First-principles data

Within LAK ΔSCF on r²SCAN geometries, an O atom (neighbours Ga at 1.84 Å (which has 4 O), Zn at 1.86 Å (4 O), In at 2.21 Å (6 O); 2.34 Å from the defect) at an O vacancy holding one H (charge +1; as H on metal; the missing O was bonded to 1 In and 2 Ga; nearest metals Ga at 1.9 Å, Ga at 2.1 Å, In at 2.3 Å, Zn at 2.8 Å and Zn at 3.1 Å) in amorphous InGaZnO4 (a-InGaZnO4) (remark: not checked against measurements; a learned potential made the glass; includes a lasting rearrangement of the glass; without the cell's charged background, about 0.2 eV higher per unit of positive charge) is found to have a core-level O 1s binding-energy shift (relative to its element's mean in the defect-free film) of -0.03 eV.
An O atom (bonded to Mo, and to Ti of the surface; one of 2 alike) of intact adsorbed MoO2Cl2 on bare TiN(100) (coverage 0.86 per nm²) was studied in r²SCAN ΔSCF on r²SCAN+rVV10 geometries (remark: not checked against measurements), where its core-level O 1s binding-energy shift (relative to O bonded to Mo in gaseous MoO2Cl2, after adding the adsorbate-free surface's work function) equals -5.85 eV, its initial-state part of the O 1s shift (relative to O bonded to Mo in gaseous MoO2Cl2, after adding the adsorbate-free surface's work function) equals -2.96 eV and its final-state (screening) part of the O 1s shift (relative to O bonded to Mo in gaseous MoO2Cl2, after adding the adsorbate-free surface's work function) equals -2.89 eV.
Within r²SCAN ΔSCF on r²SCAN+rVV10 geometries, an O atom (in Cl2MoO; bonded to Mo) of the adsorbed product of the step O-MoOCl3* + H → O-MoOCl2* + HCl (earlier: MoOCl4 binds at O-H and loses Cl as HCl) on low-cristobalite SiO2 (101) facet terminated by single silanols at 4.9/nm² (surface coverage 0.61 nm⁻²) (remark: not checked against measurements; the product may have lower forms) is found to have a core-level O 1s binding-energy shift (relative to O bonded to Mo in gaseous MoOCl4) of -1.75 eV, an initial-state part of the O 1s shift (relative to O bonded to Mo in gaseous MoOCl4) of -1.34 eV and a final-state (screening) part of the O 1s shift (relative to O bonded to Mo in gaseous MoOCl4) of -0.41 eV.
An O atom (of a hydroxyl; neighbours Zn at 1.98 Å (which has 5 O), In at 2.15 Å (6 O); H at 0.982 Å; 0.98 Å from the defect) at interstitial H (charge -1; as a hydroxyl; nearest metals Zn at 2.4 Å, In at 2.7 Å, In at 2.8 Å, Ga at 2.8 Å and Ga at 3.0 Å) in amorphous In-Ga-Zn-O (In:Ga:Zn = 1:3:2) was studied in r²SCAN ΔSCF (remark: a learned potential made the glass; it may ionize in a larger cell; metals trap two of the electrons, and in HSE06 such forms are almost never as stable as charge +1; without the cell's charged background, about 0.2 eV higher per unit of positive charge), where its core-level O 1s binding-energy shift (relative to its element's mean in the defect-free film) equals 0.63 eV.